At the transition-state theory on optB88-vdW//r2SCAN+rVV10 level, the reaction O-H* + AlMe2(OiPr) → O-AlMe2* + iPrOH (AlMe2(OiPr) = isopropoxodimethylaluminium) at a full inhibitor layer of acetylacetone (enol) (bound by Hacac + OH* → C5H7O2* + H2O; 3.6 per nm²), less one molecule per cell, on a-Al₂O₃ slab with 7.2 surface OH per nm² (1.11 nm² periodic slab, gas held at 10 Pa) (remark: not checked against measurements; from a constrained structure, not a true saddle; one patch of a glass that a learned potential made; the slab has a lower form; with estimated vibrations) shows a log10 of the net turnover frequency in s⁻¹ at 150 °C, neglecting competing reactions of 4.4, a log10 of the net turnover frequency in s⁻¹ at 250 °C, neglecting competing reactions of 4.3 and a log10 of the net turnover frequency in s⁻¹ at 350 °C, neglecting competing reactions of 4.2.
At the transition-state theory on HSE06-D3(BJ)//r2SCAN+rVV10 level, the reaction GeH4 → GeH3* + H* (opening one of the surface's Si-Si bonds) on (110) face of silicon in which every outermost atom carries one hydrogen atom (1.25 nm² periodic slab, gas held at 10 Pa) (remark: r2SCAN+rVV10 missed its lab check on sticking probabilities; the product can fall back, so it assumes a further step that takes 1 s; with estimated vibrations) shows a log10 of the net turnover frequency in s⁻¹ at 150 °C, neglecting competing reactions of -25.4, a log10 of the net turnover frequency in s⁻¹ at 250 °C, neglecting competing reactions of -20.2, a log10 of the net turnover frequency in s⁻¹ at 350 °C, neglecting competing reactions of -16.9 and a log10 of the net turnover frequency in s⁻¹ at 450 °C, neglecting competing reactions of -16.0.
According to transition-state theory on rev-vdW-DF2//r2SCAN+rVV10, the reaction O-H* + MoCl5 → O-MoCl4* + HCl at a full inhibitor layer of pinacolborane (bound by HBpin + H* → BC6H12O2* + H2; 2.8 per nm²) on amorphous SiO2 with 4.1 OH per nm² (1.45 nm² cell, gas at 10 Pa) (remark: not checked against measurements; one patch of a glass that a learned potential made; the reference layer relaxed to a lower form; the slab has a lower form; with estimated vibrations) has a log10 of the net turnover frequency in s⁻¹ at 250 °C, neglecting competing reactions of -19.8, a log10 of the net turnover frequency in s⁻¹ at 400 °C, neglecting competing reactions of -15.6 and a log10 of the net turnover frequency in s⁻¹ at 550 °C, neglecting competing reactions of -12.8.
At the transition-state theory on ωB97M-V//r2SCAN+rVV10 level, the reaction N-H* + Ti(NMe2)4 → N-Ti(NMe2)3* + HNMe2 (Ti(NMe2)4 = tetrakis(dimethylamido)titanium) at a full inhibitor layer of acetic acid (bound by AcOH + NH2* → C2H3O2* + NH3; 4.3 per nm²) on amorphous Si₃N₄ with surface densities of 4.3 NH₂ and 4.3 NH per nm² (1.16 nm² periodic slab, gas held at 10 Pa) (remark: not checked against measurements; its edge-sharing tetrahedra may be unusually reactive; one patch of a glass that a learned potential made; the slab has a lower form; with estimated vibrations) shows a log10 of the net turnover frequency in s⁻¹ at 150 °C, neglecting competing reactions of -12.9, a log10 of the net turnover frequency in s⁻¹ at 250 °C, neglecting competing reactions of -11.3 and a log10 of the net turnover frequency in s⁻¹ at 350 °C, neglecting competing reactions of -10.2.
At the transition-state theory on optB88-vdW//r2SCAN+rVV10 level, the reaction HfCp(NMe2)3 → Hf(C5H5)(NMe2)2* + NMe2* (HfCp(NMe2)3 = (cyclopentadienyl)tris(dimethylamido)hafnium) at a full inhibitor layer of 3-hexyne (bound by hexyne → C6H9* + ½ H2; 3.4 per nm²) on bare W(110) slab (1.48 nm² periodic slab, gas held at 10 Pa) (remark: not checked against measurements; from a constrained structure, not a true saddle; the final products' energy is unknown; the inhibitors move aside, over an unknown barrier; with estimated vibrations) shows a log10 of the net turnover frequency in s⁻¹ at 150 °C, neglecting competing reactions of -54.5, a log10 of the net turnover frequency in s⁻¹ at 250 °C, neglecting competing reactions of -45.4 and a log10 of the net turnover frequency in s⁻¹ at 350 °C, neglecting competing reactions of -39.3.
At the transition-state theory on r2SCAN+rVV10 level, the reaction Mo(PhEt)2 → C16H19Mo* + H* (by C-H scission, on the surface's metal atoms; Mo(PhEt)2 = bis(ethylbenzene)molybdenum) at a full inhibitor layer of trimethoxy(propyl)silane (bound by Si(nPr)(OMe)3 → SiC5H13O2* + CH3O*; 1.7 per nm²), less one molecule per cell, on clean (100)-oriented TiN surface (1.78 nm² periodic slab, gas held at 10 Pa) (remark: not checked against measurements; an unconfirmed saddle; its electronic state is in doubt; with estimated vibrations) shows a log10 of the net turnover frequency in s⁻¹ at 150 °C, neglecting competing reactions of -3.6, a log10 of the net turnover frequency in s⁻¹ at 250 °C, neglecting competing reactions of -3.3 and a log10 of the net turnover frequency in s⁻¹ at 350 °C, neglecting competing reactions of -3.0.
At the transition-state theory on optB88-vdW//r2SCAN+rVV10 level, the reaction C3H10NSi* + H2 → C3H11NSi + H* at a full inhibitor layer of hexamethyldisilazane (bound by SiMe3(NHSiMe3) → SiC3H10N* + SiC3H9*; 1.3 per nm²) on bare Mo(110) (1.54 nm² cell, gas at 10 Pa) (remark: r2SCAN+rVV10 missed its lab check on layers' densities and losses; a barrierless path may exist; a higher saddle may lie on the way) shows a log10 of the net turnover frequency in s⁻¹ at 150 °C, neglecting competing reactions of -11.3, a log10 of the net turnover frequency in s⁻¹ at 250 °C, neglecting competing reactions of -5.6, a log10 of the net turnover frequency in s⁻¹ at 350 °C, neglecting competing reactions of -2.0 and a log10 of the net turnover frequency in s⁻¹ at 450 °C, neglecting competing reactions of -0.3.
According to transition-state theory on optB88-vdW//r2SCAN+rVV10, the reaction SiH2(NEt2)2 → SiH(NEt2)2* + H* (SiH2(NEt2)2 = bis(diethylamino)silane) on bare Cu(111) (1.48 nm² cell, gas at 10 Pa) (remark: r2SCAN+rVV10 missed its lab check on sticking probabilities; assumes that the H is carried off) has a log10 of the net turnover frequency in s⁻¹ at 150 °C, neglecting competing reactions of 4.3, a log10 of the net turnover frequency in s⁻¹ at 250 °C, neglecting competing reactions of 4.2, a log10 of the net turnover frequency in s⁻¹ at 350 °C, neglecting competing reactions of 4.2 and a log10 of the net turnover frequency in s⁻¹ at 450 °C, neglecting competing reactions of 4.1.